[MACE-MPA-0 (machine-learned potential)] monoclinic Ca₂LaNbO₆ [C2/m, No. 12]: minimum optical phonon frequency ω_min at the Γ point (imaginary modes negative) = -55.12 cm⁻¹